## monoclinic HfO2, lanthanum–scandium complex (La_Hf–Sc_Hf), charge -1, spin 1/2, about C1 symmetry, nucleus: Sc with 7 O at 2.03 to 2.63 Å, part of the defect, 2.04 Å from the atom with the most spin
HSE results
remark: transition-metal guests' couplings missed their lab check; this charge is never the stable one
weakest principal component of the scandium-45 hyperfine interaction: -10.6 MHz
eigenvalue of the hyperfine matrix A(⁴⁵Sc) with the middle absolute value: -13.1 MHz
⁴⁵Sc A-tensor principal component of largest magnitude: -13.6 MHz
core-polarization contribution to the ⁴⁵Sc isotropic hyperfine coupling constant: 1.47 MHz

## monoclinic ZrO2 (P2_1/c), gallium–scandium complex (Ga_Zr–Sc_Zr), charge -1, spin 1/2, about C1 symmetry, nucleus: Sc with 7 O at 2.06 to 2.29 Å, part of the defect, 2.29 Å from the atom with the most spin
HSE results
remark: transition-metal guests' couplings missed their lab check; this charge is never the stable one
weakest principal component of the scandium-45 hyperfine interaction: -10.1 MHz
eigenvalue of the hyperfine matrix A(⁴⁵Sc) with the middle absolute value: -11.0 MHz
⁴⁵Sc A-tensor principal component of largest magnitude: -11.2 MHz
core-polarization contribution to the ⁴⁵Sc isotropic hyperfine coupling constant: 1.08 MHz